{"compound": "amorphous SiO2 surface with an OH density of 4.1 nm⁻²", "system": "reaction O-H* + AlMe2(OiPr) → O-AlMe2* + iPrOH (AlMe2(OiPr) = isopropoxodimethylaluminium), in-plane cell area 1.45 nm², pressure of the gas 10 Pa", "method": "transition-state theory on optB88-vdW//r2SCAN+rVV10", "remark": "r2SCAN+rVV10 missed its lab check on sticking probabilities; an upper limit; no saddle was found; one patch of a glass that a learned potential made; the slab has a lower form", "log10 of the net rate per site in s⁻¹ at 150 °C, ignoring competing reactions": 4.4, "log10 of the net rate per site in s⁻¹ at 250 °C, ignoring competing reactions": 4.3, "log10 of the net rate per site in s⁻¹ at 350 °C, ignoring competing reactions": 4.3, "log10 of the net rate per site in s⁻¹ at 450 °C, ignoring competing reactions": 4.3}
{"compound": "3C-SiC", "space_group": "F-43m", "system": "Cl on C's site, charge +3, no free-carrier scattering", "method": "r2SCAN + T-matrix and Boltzmann transport", "remark": "this method missed its lab check on dopants that give free carriers; the defect's scattering is probably a little low; may not be converged in the phonon mesh", "lattice thermal conductivity at 300 K for a defect concentration of 1 × 10¹⁷ cm⁻³ [W m-1 K-1]": 504, "lattice thermal conductivity at 300 K for a defect concentration of 1 × 10¹⁸ cm⁻³ [W m-1 K-1]": 493, "phonon thermal conductivity at 300 K and a defect density of 1 × 10¹⁹ cm⁻³ [W m-1 K-1]": 423, "lattice thermal conductivity (LTC) with 1 × 10^20 defects/cm^3 at T = 300 K [W m-1 K-1]": 261, "phonon heat conductivity for 1 × 10²¹ defects per cubic centimeter at 300 K [W m-1 K-1]": 126}
{"compound": "P21/c-phase Hf0.5Zr0.5O2 with 3.12% of cation sites Al, 3.12% of cation sites Sc and 1.56% of O sites vacant to compensate charge", "system": "fully relaxed, single Hf15Zr15AlScO63 SQS", "method": "HSE06", "mean static relative permittivity at constant strain": 18.1, "smallest principal static relative permittivity, strain-clamped": 15.6, "intermediate principal value of the clamped static dielectric tensor": 18.9, "highest principal static k value at fixed strain": 19.7}
{"compound": "the reaction Ir(CH2CHCHCH2)* + O* → Ir* + CH2CHCH(CH2)O* on Ir(111)", "method": "harmonic transition-state theory on r2SCAN+rVV10//rev-vdW-DF2", "remark": "the same calculation in rev-vdW-DF2 missed its lab check on barriers; the saddle is only one stage's, and another may be higher; a much lower path may exist; DFT didn't follow the whole path", "log10 of the forward rate constant in s⁻¹ at 200 °C, per site at unit coverages": -9.8, "log10 of the forward rate constant in s⁻¹ at 300 °C, per site at unit coverages": -5.9, "log10 of the forward rate constant in s⁻¹ at 400 °C, per site at unit coverages": -3.2, "log10 of the reverse rate constant in s⁻¹ at 300 °C, per site at unit coverages": 3.7}
{"compound": "cassiterite (stannic oxide)", "system": "C(O) defect", "method": "r2SCAN with HSE06 band edges", "remark": "an unsure finite-size correction", "ZPL of the conduction-band-to-defect transition (initial charge state +6) [eV]": 1.43, "Franck–Condon relaxation energy on electron trapping by the +6 charge state [eV]": 0.29, "average phonon energy for electron capture in charge state +6 [meV]": 35, "lower limit of the Huang-Rhys parameter for electron capture at q = +6": 8.5, "classical nonradiative multiphonon (NMP) barrier for electron capture in charge state +6 [eV]": 1.10, "luminescence band width at 300 K for capture of an electron by the defect with charge +6 [eV]": 0.31}
{"compound": "gaseous GeMe2(NH2)", "system": "name: amidodimethylgermanium", "method": "ωB97M-V//ωB97X-D3(BJ)", "RMS radius of the orbital vacated by vertical ionization [Å]": 1.9}
{"compound": "single Cu-for-Al substitution in the surface plane of RuAl(110) with mixed Al/Ru termination", "method": "BEEF-vdW on rescaled rev-vdW-DF2 geometries", "remark": "the same calculation in rev-vdW-DF2 missed its lab check on pure metals", "substitutional energy of Cu at the Al site (μ_Cu and μ_Al from the pure solids) [eV]": 1.92, "segregation energy ΔE_seg referenced to a like site 4.2 Å beneath the surface (negative values favour this site) [eV]": -0.31}
{"compound": "gas-phase dissociation SeCl(NHMe) → SeCl + NHMe", "method": "CCSD(T)//ωB97X-D3(BJ)", "remark": "not checked against measurements", "energy required to break the bond at T = 0 K [eV]": 2.52}
{"compound": "amorphous phase of Al2SiO5", "system": "one He atom, closest guest–host pair He···O at 2.06 Å, in one cell's bottleneck, bounded by a ring of 3 Al, 2 Si and 5 O and centred 1.78 Å from the nearest atom of the glass without the guest", "method": "r2SCAN+rVV10", "remark": "not checked against measurements; a learned potential made the glass; counted from a lower form of the glass", "diffusion barrier (highest point on the lowest-barrier path through the glass, relative to the lowest-energy site) [eV]": 1.02}
{"compound": "SiH2 adsorbed on the clean, buckled-dimer Ge(100)-p(2×2) surface", "system": "molecular adsorbate, areal density 0.78 nm⁻²", "method": "RPBE-D3//r2SCAN+rVV10", "remark": "the same calculation in r2SCAN+rVV10 missed its lab check", "E_ads (negative for stable adsorption) [eV]": -2.56}
{"compound": "protonic defect bonded to O at the (100) 180° domain wall of ferroelectric orthorhombic ZrO2 (space group Pca2₁)", "system": "3-coordinate O site, defect at (0.25, 0.75, 0.25) of the nonpolar prototype cell, charge state +1, one per 51 Å² of a wall that preserves the tetragonal pattern and polar-layer registry and moves with each O staying in its cation tetrahedron", "method": "r2SCAN on r2SCAN+rVV10 geometries", "remark": "not checked against measurements; the fixed cell favours places midway through a step; depends on the cell's width; a lower path may be missing; uncorrected for its images' field, which can attract the wall", "easier-direction activation barrier for a domain-wall step across the defect [eV]": 0.551, "barrier to the wall stepping through the defect in the less favourable direction [eV]": 0.660, "largest overall uphill energy for the domain wall to get past the defect, easier of the two directions [eV]": 0.714, "maximum cumulative energy rise as the domain wall passes the defect, harder direction [eV]": 0.721}
{"compound": "isolated neutral H–K atom pair", "system": "lowest-energy electronic solution found, vs. two non-interacting atoms", "method": "scalar-relativistic LDA", "remark": "not checked against measurements", "pair interaction energy at an interatomic distance of 1.2 Å [eV]": 3.162, "pair interaction energy at an interatomic distance of 1.3 Å [eV]": 1.707, "pair interaction energy at an interatomic distance of 1.4 Å [eV]": 0.602, "pair interaction energy at an interatomic distance of 1.5 Å [eV]": -0.232, "pair interaction energy at an interatomic distance of 1.6 Å [eV]": -0.852, "pair interaction energy at an interatomic distance of 1.8 Å [eV]": -1.618}
{"compound": "InGaZnO4 (amorphous)", "system": "O atom (bonded to 1 Ga and 2 Zn; 3.82 Å from the defect) at interstitial H (charge +1; as a hydroxyl; nearest metals Zn at 2.3 Å, Zn at 2.6 Å, Zn at 2.6 Å, Zn at 2.7 Å and Ga at 2.8 Å)", "method": "HSE06 on r2SCAN geometries", "remark": "such values missed their lab check; a learned potential made the glass", "nuclear quadrupole coupling constant C_Q of ¹⁷O [MHz]": 5.33}
{"compound": "otherwise H-saturated Si(110) surface", "system": "band of the Si-H stretch of SiH bonded to three Si (2 modes per cell) at the reacting site before the step PH3(g) → PH2* + H* (at two bonded surface atoms (bare Si and bare Si)), A_cell = 1.3 nm²", "method": "rev-vdW-DF2", "intensity-weighted band center in the harmonic approximation [cm⁻¹]": 2066}
{"compound": "heavily doped InP (F-43m) with 1.56% substitution of In by Si ([Si] = 3.1×10²⁰ cm⁻³)", "system": "periodically repeated neutral impurity, at the pure host's r2SCAN+rVV10 lattice constants, SOC not included", "method": "LAK on r2SCAN geometries", "remark": "the same calculation in HSE06 missed its lab check; the sampled k-points may miss some valleys", "increase in the optical gap ΔEg,opt (undoped host, equal electron density in jellium) [eV]": 0.806, "conductivity effective mass of the undoped host with an equal electron concentration in jellium [mₑ]": 0.280, "intraband plasma frequency of the pure host at equal electron doping with a homogeneous neutralizing background [eV]": 1.23}
{"compound": "gaseous C5F12", "system": "name: perfluoropentane", "method": "ωB97X-D3(BJ)", "Hirshfeld charge q(F) per atom [e]": -0.07, "least positive carbon partial atomic charge (Hirshfeld) [e]": 0.13, "maximum Hirshfeld partial charge among the C atoms [e]": 0.22}